## purple plague (AuAl2)
SevenNet-l3i5 (machine-learned potential) results
remark: without LO-TO splitting
highest zone-center phonon: 227 cm-1

## PtPb2 in Fm-3m
SCAN results
volume: 25.0 Å³/atom